Calculated properties

| Crystal | Space group | Functional | Formation energy [eV per atom] |
|---|---|---|---|
| Ta3SBr7 | Cm | r²SCAN+rVV10 | -1.09 |